Simulation summary

clean InAs(001) β2(2×4), reaction H2O(g) → OH* + H* (dissociative adsorption) at the two atoms of one dimer (bare As and bare As), the dimer is a top one, 2.96 nm² cell
functional: r2SCAN+rVV10
remark: this method missed its lab check on barriers; a higher saddle may lie on the way
transition state energy with respect to the isolated reactants: 1.92 eV
barrier for the reverse reaction: 0.66 eV

β-silicon carbide, Mn(Si), 3C polytype, charge -1, spin 2, about Cs symmetry, nucleus: Si with 4 C at 1.86 to 1.90 Å, 3.07 Å from the atom with the most spin, mean of 4 alike, the lower in isotropic coupling's size of 2 such
functional: PBEsol on HSE06 geometries
remark: the isotropic part lacks core polarization
isotropic hyperfine interaction with the ²⁹Si nucleus: -7.06 MHz
anisotropic ²⁹Si hyperfine constant b (A∥ = a + 2b): -0.51 MHz

Ru substituted for one Si atom 5.1 Å below the Si-terminated C49-TiSi₂(021) surface, axes a < c < b
functional: rev-vdW-DF2
remark: this method missed its lab check on pure metals; the real surface would probably be partly covered by its own adatoms
Ru_Si defect formation energy with chemical potentials from solid Ru and solid Si: 0.83 eV

adsorbed Al(CH₃)₃ on the aluminum-terminated (110) surface of Al₃Ta already bearing 8.6 CH₃ per square nanometer, 1.4 nm² cell
functional: RPBE//rev-vdW-DF2
remark: the same calculation in rev-vdW-DF2 missed its lab check on clean surfaces; an adsorbed state may be short-lived; it may split as it lands; the layer has a lower arrangement that the search missed
adsorption energy (negative values indicate binding): 0.16 eV